DFT results

compound & space group & functional & result \\
\hline
monoclinic CoAgCu₆ & P2/m & EAM (force field) & volume 12.6 Å³ per atom \\
rhombohedral Pb₅Hf₃Ti₂O₁₅ & R3m & HSE06 & calculated band gap 3.87 eV \\